Task: estimate the DFT (LDA) result for a (101)-oriented surface of SbY2 in P4/nmm (11.7 Å film) (remark: doubtful: it includes the strain energy of another functional's geometry).
Answer: specific surface energy 1.4 J/m2

Q: What does DFT (LDA) give for a zinc dopant on a gold site (next to 1 Au, 4 Bi, 4 Cu and 1 Sn) in Au2BiCu2Sn in I4mm (1 in 10) (remark: doubtful: it includes the strain energy of another functional's geometry)?
A: The substitution energy E_sub is 0.1 eV.

Q: What does r2SCAN+D3(BJ) give for Na substituting for Ga in zinc-blende GaAs in F-43m (1 in 16) (remark: doubtful: it includes the strain energy of another functional's geometry)?
A: The substitution energy E_sub is 2.5 eV.

Task: estimate the r2SCAN+D4 result for a neutral Al vacancy (site 2 of 2) in GaAl2N3 in P31m (36-atom cell).
Answer: net spin magnetization integrated over the cell 3 μB and largest single-site spin moment (m_max) 0.488 μB